{"compound": "HNMe2 adsorbed on Si(111), with one F on each top Si atom", "system": "undissociated, 0.87 molecules/nm²", "method": "RPBE-D3//r2SCAN+rVV10", "remark": "not checked against measurements; an idealized termination", "adsorption energy (negative if bound) [eV]": -0.38}
{"compound": "the reaction RuCl2(CO)3* → RuCl2(CO)2* + CO* on Ru(0001) precovered with 23.6 B per nm²", "system": "1.02 nm² cell", "method": "harmonic transition-state theory on rev-vdW-DF2", "remark": "this method missed its lab check on clean surfaces' barriers; the layer has a lower arrangement that the search missed; the barrier may be too high, as the path starts above the reactants' lowest state; the saddle has no imaginary mode on a rigid slab; the search may have missed a lower arrangement of the layer; a lower path, on which other bonds change too, may exist; may be too fast, as any rise to the separated fragments isn't counted", "log10 of the reaction probability per collision from the gas (300 °C)": 0.0}
{"compound": "Si–O bond cleavage in Si(OH)3-OTi(OH)3 (titanium silicate cluster model) by OH⁻ in aqueous solution", "system": "with 3 extra explicit water molecules and 1 M etchant, via an associative route", "method": "PBE0-D3(BJ)/SMD//B3LYP-D4", "remark": "this method missed its lab check; the change with temperature is unreliable; the metal has fewer neighbors than in many solids, so may react far more easily than its film; the metal may hold too few waters; forms with a further bridge, which can be much lower, were left out", "log10 of the Eyring rate per bond in s⁻¹ (80 °C, 1 mol/L of etchant)": 2.4}
{"compound": "AlP (F-43m) with Mg on 1.56% of the Al sites (3.8×10²⁰ cm⁻³)", "system": "periodic array of neutral dopants, at the undoped r2SCAN lattice", "method": "r2SCAN", "remark": "not checked against measurements", "mean linear lattice strain if the cell were freed [%]": 0.090, "linear lattice strain per dopant density [Å³]": 2.38, "calculated change in the band gap from the dopants' lattice strain alone [eV]": 0.005}
{"compound": "SH/H-terminated Ge(100)-(2×1) (one of each per dimer, all SH on the same side of the dimer row)", "system": "band of the rock of CH3 bonded to Si (mixed with the antisymmetric Si-C stretch of CH3 bonded to Si; the 3rd highest in wavenumber of 3 such; 3 modes per cell) at the reacting site after the step S-H* + SiMe3(NMe2) → S-SiMe3* + HNMe2, A_cell = 1.3 nm²", "method": "PBEsol", "remark": "not checked against measurements; the product may have lower forms; rough, from few k-points", "infrared intensity (per cell, summed over both in-plane directions) [km/mol]": 2.8}
{"compound": "chlorinated rutile TiO2(110), with 2.6 terminal Cl and 2.6 bridging Cl per nm²", "system": "recoil ejection of TiCl from the surface, kick along the outward normal to the group TiCl as a whole, which has 5 Ti-O bonds to the surface and whose Ti lies 2.21 Å below the highest atom, 1.15 nm² cell at 0 K", "method": "HSE06 on r2SCAN geometries", "remark": "not checked against measurements", "frozen-atom removal energy (to take neutral TiCl far away with every atom frozen) [eV]": 16.32}
{"compound": "first transition state in the aqueous cleavage of the Sn-O bond of Sn(OH)3-OSn(OH)2CH3 (a cluster model of a tin-oxo resist) by HF with H3O⁺", "system": "3 further explicit waters, etchant at 1 mol/L, its parts already together, a path on which the metal first binds the new group; at this point: Sn-F forms and H transfer", "method": "B3LYP-D4/C-PCM", "Sn-O distance (bond to the leaving group) [Å]": 2.177, "magnitude of the imaginary frequency [cm-1]": 67, "Sn-F distance (forming bond) [Å]": 3.162, "angle between the forming bond and the bond to the leaving group [degrees]": 88}
{"compound": "bixbyite In2O3", "system": "Zr-on-In substitution complexed with an O interstitial (Zr(In)–O(i)), charge 0, spin 1/2, on the In site with 6 O at a mean 2.19 Å, about C1 symmetry, nucleus: O with 1 Zr at 2.08 Å, 1 O at 2.09 Å and 2 In at 2.09 to 2.19 Å, 2.09 Å from the atom with the most spin", "method": "HSE06", "remark": "this charge is never the stable one", "net p spin on the atom (in its PAW sphere) [electrons]": 0.343}
{"compound": "periclase (MgO)", "system": "Ti-on-Mg substitution complexed with a Mg vacancy (Ti(Mg)–V(Mg)), charge -2, spin 1, about C2v symmetry, nucleus: O with 6 Mg at 2.10 to 2.12 Å, 4.76 Å from the atom with the most spin, mean of 4 alike", "method": "DD-PBE0 on HSE06 geometries", "isotropic ¹⁷O hyperfine coupling a [MHz]": -0.27, "axial ¹⁷O hyperfine coupling b (A∥ = a + 2b) [MHz]": -0.12, "quadrupole coupling eQVzz/h of ¹⁷O [MHz]": 0.08, "net spin on the atom (in its Voronoi cell) [electrons]": 0.000}
{"compound": "elementary step AlH2(CH3)* → AlH(CH3)* + H* at the Al/Ru-terminated (110) surface of RuAl", "method": "harmonic transition-state theory on rev-vdW-DF2", "remark": "this method missed its lab check on barriers; a bond is so stretched that an adsorbate may be little more than its pieces", "log10 of the forward rate constant in s⁻¹ (200 °C)": 12.4, "log10 of the forward rate constant in s⁻¹ (300 °C)": 12.5, "log10 of the forward rate constant in s⁻¹ (400 °C)": 12.5}
{"compound": "monoclinic ZrO2", "space_group": "P2_1/c", "system": "Ba-on-Zr substitution (Ba(Zr)), total magnetic moment 1 μB for q = +1 and 0 μB for q = 0", "method": "HSE06", "remark": "the same atoms are lower as another defect", "transition level above valence band (+1/0) [eV]": 0.73, "transition level below conduction band (+1/0) [eV]": 4.56}
{"compound": "gallium zinc oxide (amorphous, 2 Ga per 1 Zn)", "system": "Ga atom (bonded to 4 O; 3.72 Å from the defect) at an O vacancy (charge +2; the missing O was bonded to 3 Ga and 1 Zn; nearest metals Ga at 2.4 Å, Ga at 2.4 Å, Ga at 2.5 Å, Zn at 2.7 Å and Zn at 3.0 Å)", "method": "r2SCAN", "remark": "not checked against measurements; a learned potential made the glass; includes a lasting rearrangement of the glass; without the cell's charged background, about 0.2 eV higher per unit of positive charge; with the core hole its sign may differ", "initial-state Ga 1s binding-energy shift (relative to its element's mean in the defect-free film) [eV]": -0.20, "initial-state Ga 1s binding-energy shift (relative to the same atom without the defect) [eV]": -0.36}
{"compound": "amorphous In-Ga oxide (In:Ga = 1:2)", "system": "O atom (bonded to 3 Ga at 1.85 to 1.91 Å), defect-free, quenched sample 4", "method": "LAK on r2SCAN geometries", "remark": "such values missed their lab check; a learned potential made the glass", "quadrupole coupling C_Q of ¹⁷O [MHz]": 4.97}
{"compound": "wurtzite GaN", "system": "Be-on-Ga substitution (Be(Ga)), charge -1, C3v symmetry, local vibrational mode: the highest of 2, 2-fold degenerate, in a phonon gap", "method": "PBEsol at r2SCAN's lattice", "remark": "its lab check passed, but had no case like this", "harmonic wavenumber [cm-1]": 460}
{"compound": "excess Ge atom in non-crystalline Ru80P20", "system": "largest-void insertion with ionic relaxation, mean of the per-site values", "method": "PBEsol on r2SCAN geometries", "remark": "not checked against measurements; a learned potential made the glass; other atoms move most in some hops", "solution energy at the easiest hop's saddle (against bulk Ge) [eV]": 1.16}
{"compound": "a bilayer of MoSSe (Se-Mo-S from the bottom) on MoSSe (S-Mo-Se from the bottom) sliding from AbA BcB to AbA CaC stacking", "system": "at +2% biaxial strain, sites lettered from the bottom, anions in capitals", "method": "rev-vdW-DF2", "remark": "not checked against measurements", "lattice constant (fixed at the lone layer's with this strain) [Å]": 3.292, "change in the electrostatic potential step (vacuum above minus below) [mV]": 96.6, "switchable 2D polarization (half the magnitude of the change in the vertical dipole per area) [pC/m]": 0.428, "2D elastic constant C11 of one layer [N/m]": 108.7, "2D elastic constant C12 of one layer [N/m]": 25.1}
{"compound": "reaction H2* → 2 H* on Si-terminated tetragonal WSi2(112) precovered with 9.6 N per nm²", "system": "lateral cell area: 1.24 nm²", "method": "optB88-vdW//rev-vdW-DF2", "remark": "not checked against measurements; the surface itself rearranges; the layer rearranges into a lower form than its reference; the layer has a lower arrangement that the search missed; may include a further rebuilding of the surface", "reaction energy (each species adsorbed separately) [eV]": -2.98}
{"compound": "O interstitial near the amorphous HfO2/amorphous In3GaZn2O8 interface", "system": "a-HfO2, distance to interface 2 = 0.8 Å, q = 0: bonds to 3 Hf + 1 Zn, q = -2: bonds to 3 Hf + 1 Zn", "method": "TASK", "remark": "one site in one model; shallow levels aren't counted", "stable charge with the Fermi level at the VBM of amorphous In3GaZn2O8 [e]": 0.00, "stable charge with the Fermi level at the CBM of amorphous In3GaZn2O8 [e]": -2}
{"compound": "CH3CHI on the (111) surface of platinum", "method": "optB88-vdW//rev-vdW-DF2", "remark": "the same calculation in rev-vdW-DF2 missed its lab check", "formation energy (against CH4(g), HI(g) and H2(g)) [eV]": 0.24}
{"compound": "gaseous Te2", "system": "name: ditellurium", "method": "G0W0@ωB97X-D3(BJ)//ωB97X-D3(BJ)", "remark": "not checked against measurements", "binding energy of occupied level 1 (counted from the highest, with levels of like energy grouped) [eV]": 8.1, "binding energy of occupied level 2 (counted from the highest, with levels of like energy grouped) [eV]": 9.1, "binding energy of occupied level 3 (counted from the highest, with levels of like energy grouped) [eV]": 10.4, "binding energy of occupied level 4 (counted from the highest, with levels of like energy grouped) [eV]": 10.5, "binding energy of occupied level 5 (counted from the highest, with levels of like energy grouped) [eV]": 11.0, "binding energy of occupied level 6 (counted from the highest, with levels of like energy grouped) [eV]": 16.4}
{"compound": "Ta", "space_group": "Im-3m", "system": "O occupying an interstitial site at a ⟨100⟩ dislocation of edge character, Burgers vector b = ⟨100⟩, ξ = ⟨011⟩, glide on (011), linear defect density of 1 per 9.3 Å", "method": "PBEsol", "remark": "the same calculation in r2SCAN missed its lab check", "binding energy to the dislocation (positive if they attract) [eV]": 0.80}
{"compound": "indium zinc oxide (amorphous, 1 In per 1 Zn)", "system": "O atom (bonded to 2 In and 2 Zn at 2.02 to 2.17 Å), defect-free quenched configuration #5", "method": "LAK on r2SCAN geometries", "remark": "such values missed their lab check; a learned potential made the glass", "quadrupole coupling C_Q of ¹⁷O [MHz]": 1.89}
{"compound": "clean Rh(111)", "system": "reaction Et* → CH2=CH2* + H* (ligand's decomposition on a metal; following C2H6 → Et* + H), lateral cell area of 0.99 nm²", "method": "r2SCAN+rVV10", "remark": "r2SCAN+rVV10's magnetism here may be an artefact", "Bader charge of the reacting Rh atom at the transition state [e]": 0.06, "Bader charge of the reacting H atom at the transition state [e]": 0.02}
{"compound": "aqueous conversion of [RuO2(C2O4)(H2O)] (trigonal bipyramidal, triplet, ligand bound by 2 carboxyl O) to [RuO(C2O4)(OH)2] (square pyramidal, singlet, ligand bound by 2 carboxyl O)", "system": "balanced by liquid water; ligand, in any protonation state: oxalate", "method": "PBE0-D3(BJ)/SMD//B3LYP-D4 with no outer waters", "remark": "not checked against measurements", "standard Gibbs energy change at 25 °C [kJ/mol]": -5.3}